Calculated properties

o-hafnia (space group Pca21), nearest-neighbor F_O–v_Hf pair, ground-state configuration in each charge state by r2SCAN (remark: not checked against measurements) => lowest of the three principal elastic dipole components, charge -1, Fermi level pinned to the VBM (positive = lattice dilation) -2.2 eV, intermediate principal double-force moment of the defect (elastic dipole, positive = expansive), charge -1, Fermi level at the top of the valence band 7.2 eV, maximum principal elastic dipole, charge -1, E_F − E_VBM = 0 (positive for expansion) 14.3 eV
α-aluminum oxide (space group R-3c), C_i, lowest-energy structure on the migration pathway by HSE06 (remark: not checked against measurements) => lowest of the three principal elastic dipole components, charge -2, Fermi level pinned to the VBM (positive = lattice dilation) 3.4 eV, intermediate principal double-force moment of the defect (elastic dipole, positive = expansive), charge -2, Fermi level at the top of the valence band 33.0 eV, maximum principal elastic dipole, charge -2, E_F − E_VBM = 0 (positive for expansion) 38.2 eV
IGZO (space group P2/m), nearest-neighbor Li_Zn–Si_Ga pair, cation-ordered structure, lowest-energy configuration for each charge state by HSE06 (remark: not checked against measurements) => algebraically smallest eigenvalue of P_ij, the elastic dipole tensor, in the 0 charge state (positive if the crystal expands) -9.2 eV, P_2 (q = 0), elastic dipole tensor eigenvalue with P_1 ≤ P_2 ≤ P_3 (positive for expansion) -5.3 eV, largest eigenvalue of the defect force-dipole tensor at charge 0 (positive when the defect expands the lattice) -2.8 eV
hafnon (hafnium silicate), nearest-neighbor H_i–H_i pair, ground-state configuration in each charge state by r2SCAN (remark: not checked against measurements) => lowest of the three principal elastic dipole components, charge -2, Fermi level pinned to the VBM (positive = lattice dilation) -1.6 eV, intermediate principal double-force moment of the defect (elastic dipole, positive = expansive), charge -2, Fermi level at the top of the valence band 5.3 eV, maximum principal elastic dipole, charge -2, E_F − E_VBM = 0 (positive for expansion) 22.4 eV
β-silicon nitride, nearest-neighbor P_Si–H_i pair, ground-state configuration in each charge state by HSE06 (remark: not checked against measurements) => algebraically smallest eigenvalue of P_ij, the elastic dipole tensor, in the 0 charge state (positive if the crystal expands) -6.1 eV, P_2 (q = 0), elastic dipole tensor eigenvalue with P_1 ≤ P_2 ≤ P_3 (positive for expansion) 6.4 eV, largest eigenvalue of the defect force-dipole tensor at charge 0 (positive when the defect expands the lattice) 10.1 eV
θ-tantalum nitride (space group P-6m2), Ir_Ta by RPBE (remark: not checked against measurements) => lowest eigenvalue of the elastic dipole tensor (positive for lattice expansion) 2.8 eV, intermediate eigenvalue of the elastic dipole tensor (positive for lattice expansion) 2.8 eV, largest eigenvalue of the defect force-dipole tensor (positive when the defect expands the lattice) 3.4 eV
anatase titanium dioxide, nearest-neighbor v_Ti–H_i pair, ground-state configuration in each charge state by r2SCAN (remark: not checked against measurements) => lowest of the three principal elastic dipole components, charge -3, Fermi level pinned to the VBM (positive = lattice dilation) -2.0 eV, intermediate principal double-force moment of the defect (elastic dipole, positive = expansive), charge -3, Fermi level at the top of the valence band 10.3 eV, maximum principal elastic dipole, charge -3, E_F − E_VBM = 0 (positive for expansion) 11.8 eV
β-Ga2O3 (space group C2/m), Ti on Ga's site next to interstitial O, in its lowest form at each charge by HSE06 (remark: the pair may not be bound; the supercell may bias an open shell's anisotropy; not checked against measurements) => lowest of the three principal elastic dipole components, charge +2, Fermi level pinned to the VBM (positive = lattice dilation) 7.7 eV, intermediate principal double-force moment of the defect (elastic dipole, positive = expansive), charge +2, Fermi level at the top of the valence band 12.1 eV, maximum principal elastic dipole, charge +2, E_F − E_VBM = 0 (positive for expansion) 12.6 eV
rutile GeO2 (space group P42/mnm), Ru on Ge's site, in its lowest form at each charge by DD-r²SCAN (remark: the supercell may bias an open shell's anisotropy; not checked against measurements) => lowest of the three principal elastic dipole components, charge +1, Fermi level pinned to the VBM (positive = lattice dilation) 4.8 eV, intermediate principal double-force moment of the defect (elastic dipole, positive = expansive), charge +1, Fermi level at the top of the valence band 8.8 eV, maximum principal elastic dipole, charge +1, E_F − E_VBM = 0 (positive for expansion) 10.3 eV
β-silicon carbide, nearest-neighbor H_i–H_i pair, ground-state configuration in each charge state by DD-r²SCAN (remark: not checked against measurements) => algebraically smallest eigenvalue of P_ij, the elastic dipole tensor, in the 0 charge state (positive if the crystal expands) 7.5 eV, P_2 (q = 0), elastic dipole tensor eigenvalue with P_1 ≤ P_2 ≤ P_3 (positive for expansion) 8.3 eV, largest eigenvalue of the defect force-dipole tensor at charge 0 (positive when the defect expands the lattice) 20.4 eV
rock-salt TiN (space group Fm-3m), S on N's site next to a vacancy of N, in the lowest form on its migration path by PBEsol (remark: a rival form or path lies close; not checked against measurements) => lowest eigenvalue of the elastic dipole tensor (positive for lattice expansion) 17.5 eV, intermediate eigenvalue of the elastic dipole tensor (positive for lattice expansion) 19.4 eV, largest eigenvalue of the defect force-dipole tensor (positive when the defect expands the lattice) 21.1 eV
diamond cubic Si (space group Fd-3m), Ga on Si's site next to In on Si's site, in its lowest form at each charge by r2SCAN => algebraically smallest eigenvalue of P_ij, the elastic dipole tensor, in the 0 charge state (positive if the crystal expands) -0.1 eV, P_2 (q = 0), elastic dipole tensor eigenvalue with P_1 ≤ P_2 ≤ P_3 (positive for expansion) 13.7 eV, largest eigenvalue of the defect force-dipole tensor at charge 0 (positive when the defect expands the lattice) 13.7 eV
m-zirconium dioxide, nearest-neighbor F_O–H_i pair, ground-state configuration in each charge state by DD-r²SCAN (remark: not checked against measurements) => algebraically smallest eigenvalue of P_ij, the elastic dipole tensor, in the 0 charge state (positive if the crystal expands) -2.4 eV, P_2 (q = 0), elastic dipole tensor eigenvalue with P_1 ≤ P_2 ≤ P_3 (positive for expansion) 1.2 eV, largest eigenvalue of the defect force-dipole tensor at charge 0 (positive when the defect expands the lattice) 5.4 eV
wurtzite beryllium oxide (space group P63mc), nearest-neighbor v_Be–H_i pair, ground-state configuration in each charge state by r2SCAN (remark: not checked against measurements) => algebraically smallest eigenvalue of P_ij, the elastic dipole tensor, in the 0 charge state (positive if the crystal expands) 1.1 eV, P_2 (q = 0), elastic dipole tensor eigenvalue with P_1 ≤ P_2 ≤ P_3 (positive for expansion) 2.9 eV, largest eigenvalue of the defect force-dipole tensor at charge 0 (positive when the defect expands the lattice) 5.2 eV
zincblende Si0.5Ge0.5, S_i, ordered alloy, at the energy minimum of the migration path by r2SCAN (remark: a rival form or path lies close; not checked against measurements) => algebraically smallest eigenvalue of P_ij, the elastic dipole tensor, in the 0 charge state (positive if the crystal expands) 3.7 eV, P_2 (q = 0), elastic dipole tensor eigenvalue with P_1 ≤ P_2 ≤ P_3 (positive for expansion) 6.0 eV, largest eigenvalue of the defect force-dipole tensor at charge 0 (positive when the defect expands the lattice) 24.8 eV
wurtzite AlN (space group P63mc), Ti on Al's site, in its lowest form at each charge by r2SCAN (remark: not checked against measurements) => lowest of the three principal elastic dipole components, charge +1, Fermi level pinned to the VBM (positive = lattice dilation) 1.6 eV, intermediate principal double-force moment of the defect (elastic dipole, positive = expansive), charge +1, Fermi level at the top of the valence band 1.6 eV, maximum principal elastic dipole, charge +1, E_F − E_VBM = 0 (positive for expansion) 7.8 eV
hexagonal lanthana, Zr_La, ground-state configuration in each charge state by r2SCAN (remark: not checked against measurements) => lowest of the three principal elastic dipole components, charge +1, Fermi level pinned to the VBM (positive = lattice dilation) -11.1 eV, intermediate principal double-force moment of the defect (elastic dipole, positive = expansive), charge +1, Fermi level at the top of the valence band -9.0 eV, maximum principal elastic dipole, charge +1, E_F − E_VBM = 0 (positive for expansion) -3.9 eV
wurtzite gallium nitride, P_N, ground-state configuration in each charge state by r2SCAN (remark: not checked against measurements) => lowest of the three principal elastic dipole components, charge +1, Fermi level pinned to the VBM (positive = lattice dilation) 14.4 eV, intermediate principal double-force moment of the defect (elastic dipole, positive = expansive), charge +1, Fermi level at the top of the valence band 18.7 eV, maximum principal elastic dipole, charge +1, E_F − E_VBM = 0 (positive for expansion) 20.3 eV
zincite (zinc oxide), nearest-neighbor Cu_Zn–v_O pair, ground-state configuration in each charge state by r2SCAN (remark: not checked against measurements) => lowest of the three principal elastic dipole components, charge -1, Fermi level pinned to the VBM (positive = lattice dilation) -13.8 eV, intermediate principal double-force moment of the defect (elastic dipole, positive = expansive), charge -1, Fermi level at the top of the valence band -12.0 eV, maximum principal elastic dipole, charge -1, E_F − E_VBM = 0 (positive for expansion) -10.2 eV
C (space group Fd-3m), As on C's site next to O on C's site, in its lowest form at each charge by r2SCAN (remark: the pair may not be bound) => lowest of the three principal elastic dipole components, charge +2, Fermi level pinned to the VBM (positive = lattice dilation) 24.0 eV, intermediate principal double-force moment of the defect (elastic dipole, positive = expansive), charge +2, Fermi level at the top of the valence band 36.2 eV, maximum principal elastic dipole, charge +2, E_F − E_VBM = 0 (positive for expansion) 55.1 eV
ordered Hf0.5Zr0.5O2 (space group Pc), nearest-neighbor N_O–v_O pair, chemically ordered alloy, most stable configuration at every charge state by DD-r²SCAN (remark: the supercell may bias an open shell's anisotropy; not checked against measurements) => algebraically smallest eigenvalue of P_ij, the elastic dipole tensor, in the 0 charge state (positive if the crystal expands) -3.2 eV, P_2 (q = 0), elastic dipole tensor eigenvalue with P_1 ≤ P_2 ≤ P_3 (positive for expansion) 0.9 eV, largest eigenvalue of the defect force-dipole tensor at charge 0 (positive when the defect expands the lattice) 4.5 eV
CuAu-type In0.5Ga0.5As, C_As, chemically ordered alloy, most stable configuration at every charge state by HSE06 (remark: not checked against measurements) => lowest of the three principal elastic dipole components, charge -1, Fermi level pinned to the VBM (positive = lattice dilation) -13.9 eV, intermediate principal double-force moment of the defect (elastic dipole, positive = expansive), charge -1, Fermi level at the top of the valence band -11.7 eV, maximum principal elastic dipole, charge -1, E_F − E_VBM = 0 (positive for expansion) -10.3 eV
C16 copper dialuminide, Au_Al by PBEsol (remark: not checked against measurements) => lowest eigenvalue of the elastic dipole tensor (positive for lattice expansion) -2.1 eV, intermediate eigenvalue of the elastic dipole tensor (positive for lattice expansion) 0.4 eV, largest eigenvalue of the defect force-dipole tensor (positive when the defect expands the lattice) 3.0 eV
α-molybdenum disilicide, Au_Mo by PBEsol (remark: not checked against measurements) => lowest eigenvalue of the elastic dipole tensor (positive for lattice expansion) 3.7 eV, intermediate eigenvalue of the elastic dipole tensor (positive for lattice expansion) 10.3 eV, largest eigenvalue of the defect force-dipole tensor (positive when the defect expands the lattice) 10.3 eV
alpha-Ti (space group P63/mmc), Cu on Ti's site next to a vacancy of Ti, in the lowest form on its migration path by RPBE (remark: a rival form or path lies close; the same calculation in PBEsol missed its lab check) => lowest eigenvalue of the elastic dipole tensor (positive for lattice expansion) -10.0 eV, intermediate eigenvalue of the elastic dipole tensor (positive for lattice expansion) -8.5 eV, largest eigenvalue of the defect force-dipole tensor (positive when the defect expands the lattice) -5.9 eV
bixbyite In2O3 (space group Ia-3), Ni on In's site, in its lowest form at each charge by HSE06 (remark: the supercell may bias an open shell's anisotropy; not checked against measurements) => algebraically smallest eigenvalue of P_ij, the elastic dipole tensor, in the 0 charge state (positive if the crystal expands) -13.8 eV, P_2 (q = 0), elastic dipole tensor eigenvalue with P_1 ≤ P_2 ≤ P_3 (positive for expansion) -9.7 eV, largest eigenvalue of the defect force-dipole tensor at charge 0 (positive when the defect expands the lattice) -7.4 eV
rutile tin dioxide, Ga_Sn, ground-state configuration in each charge state by HSE06 (remark: the supercell may bias an open shell's anisotropy; not checked against measurements) => lowest of the three principal elastic dipole components, charge +1, Fermi level pinned to the VBM (positive = lattice dilation) -11.6 eV, intermediate principal double-force moment of the defect (elastic dipole, positive = expansive), charge +1, Fermi level at the top of the valence band -3.5 eV, maximum principal elastic dipole, charge +1, E_F − E_VBM = 0 (positive for expansion) 8.0 eV
boron nitride (space group F-43m), nearest-neighbor C_B–H_i pair, ground-state configuration in each charge state by r2SCAN (remark: not checked against measurements) => algebraically smallest eigenvalue of P_ij, the elastic dipole tensor, in the 0 charge state (positive if the crystal expands) -0.8 eV, P_2 (q = 0), elastic dipole tensor eigenvalue with P_1 ≤ P_2 ≤ P_3 (positive for expansion) -0.8 eV, largest eigenvalue of the defect force-dipole tensor at charge 0 (positive when the defect expands the lattice) 37.6 eV
zincblende aluminum arsenide, H_i, ground-state configuration in each charge state by DD-r²SCAN (remark: not checked against measurements) => lowest of the three principal elastic dipole components, charge -1, Fermi level pinned to the VBM (positive = lattice dilation) -2.2 eV, intermediate principal double-force moment of the defect (elastic dipole, positive = expansive), charge -1, Fermi level at the top of the valence band 1.1 eV, maximum principal elastic dipole, charge -1, E_F − E_VBM = 0 (positive for expansion) 2.0 eV